Simulation summary

- Cr₃KCs₂Te₆ [C2/m, no. 12]: B3LYP (remark: doubtful: it includes the strain energy of another functional's geometry) enthalpy of mixing ΔH_mix from the R3̄m end members CsCrTe₂ and KCrTe₂ 8.574 meV/atom